Calculated properties

* NbReSi (P-62m): PBEsol mean density of states in a window of roughly ±0.2 eV centred on EF 0.693 states/eV per atom
* PtPdVSi (#26): PBEsol mean density of states in a window of roughly ±0.2 eV centred on EF 0.849 states/eV per atom, spin polarization near EF 28.86 %, highest spin moment of any atom 0.969 μB
* FeB4 (Pnnm), at 2.5 GPa: RPBE mean density of states in a window of roughly ±0.2 eV centred on EF 0.342 states/eV per atom
* CaPbRu₂O₆ (#121), lattice parameters set to SrPbRu₂O₆ values: r2SCAN mean density of states in a window of roughly ±0.2 eV centred on EF 0.335 states/eV per atom, spin polarization near EF -83.28 %, highest spin moment of any atom 1.459 μB
* Cs2InBiCl6 (P4/mmm): PBEsol (remark: doubtful) mean density of states in a window of roughly ±0.2 eV centred on EF 0.165 states/eV per atom
* Pb₂Ag₂CTe (#187): r2SCAN+rVV10 mean density of states in a window of roughly ±0.2 eV centred on EF 0.235 states/eV per atom
* TaSe₂, 2D sheet, under an in-plane biaxial strain of -1.2%: PBE+SOC mean density of states in a window of roughly ±0.2 eV centred on EF 0.735 states/eV per atom
* TiNbGe₂ (#65): PBE mean density of states in a window of roughly ±0.2 eV centred on EF 0.564 states/eV per atom, mean Fermi speed 4.039 10⁵ m/s
* V₂WTa (#225): PBEsol mean density of states in a window of roughly ±0.2 eV centred on EF 1.233 states/eV per atom, mean Fermi speed 4.857 10⁵ m/s, polycrystalline shear modulus in the Voigt-Reuss-Hill approximation 60.22 GPa, isotropic Young's modulus in the Voigt–Reuss–Hill (VRH) scheme 166.3 GPa, elastic stiffness c11 346.9 GPa, elastic stiffness c12 175.0 GPa
* L10 AuCu: PBEsol mean density of states in a window of roughly ±0.2 eV centred on EF 0.286 states/eV per atom
* antifluorite Mg₂Sn, lattice parameters set to Mg₂Pb values: LDA (remark: doubtful) mean density of states in a window of roughly ±0.2 eV centred on EF 0.109 states/eV per atom
* Ni2AuSn (P4/mmm), +2.4% biaxial strain in the (001) plane: LDA mean density of states in a window of roughly ±0.2 eV centred on EF 0.467 states/eV per atom, mean Fermi speed 4.484 10⁵ m/s, energy relative to the unstrained structure 5.080 meV/atom, average in-plane normal stress (+ tensile, − compressive) 2.179 GPa
* Ni₃SnPbS₂ (#166), (0001) in-plane biaxial strain of +3%: PBE mean density of states in a window of roughly ±0.2 eV centred on EF 0.499 states/eV per atom, energy relative to the unstrained structure 8.579 meV/atom, average in-plane normal stress (+ tensile, − compressive) 2.532 GPa
* VSnS₄ (#65), external pressure of 0.5 GPa: PBEsol mean density of states in a window of roughly ±0.2 eV centred on EF 0.399 states/eV per atom, spin polarization near EF 65.14 %, highest spin moment of any atom 1.075 μB
* Al₂Se₂Te (#160), lattice parameters set to Ga₂Se₂Te values: r2SCAN+D4 mean density of states in a window of roughly ±0.2 eV centred on EF 0.183 states/eV per atom
* Hf₃P₂S₃ (#189), +2.4% uniaxial deformation along [112̄0]: PBE mean density of states in a window of roughly ±0.2 eV centred on EF 0.141 states/eV per atom
* TaMoSe₄ (#10): LDA (VWN) mean density of states in a window of roughly ±0.2 eV centred on EF 0.533 states/eV per atom
* In₂Mn₂N₃Cl₃ (#187): PBEsol mean density of states in a window of roughly ±0.2 eV centred on EF 0.178 states/eV per atom, spin polarization near EF 67.57 %, highest spin moment of any atom 3.846 μB
* MnSb₂FeO₆ (#146): PW91 mean density of states in a window of roughly ±0.2 eV centred on EF 0.258 states/eV per atom, spin polarization near EF -100 %, highest spin moment of any atom 3.814 μB
* LaPd (#63): PBEsol mean density of states in a window of roughly ±0.2 eV centred on EF 0.758 states/eV per atom, mean Fermi speed 4.945 10⁵ m/s
* VTaC₂ (#166), +1.5% uniaxial deformation along [0001]: TPSS mean density of states in a window of roughly ±0.2 eV centred on EF 0.409 states/eV per atom, mean Fermi speed 4.923 10⁵ m/s, energy relative to the unstrained structure 3.159 meV/atom, applied uniaxial stress (σ > 0 for tension) 7.069 GPa
* B2 TiRu (#221), (110) in-plane biaxial strain of +1.6%: LDA mean density of states in a window of roughly ±0.2 eV centred on EF 0.277 states/eV per atom, mean Fermi speed 6.476 10⁵ m/s
* TaNiIn₂ (#139): PBEsol mean density of states in a window of roughly ±0.2 eV centred on EF 1.365 states/eV per atom, mean Fermi speed 2.017 10⁵ m/s
* MoReSe₄ (#187): PBE+D3(BJ) mean density of states in a window of roughly ±0.2 eV centred on EF 0.549 states/eV per atom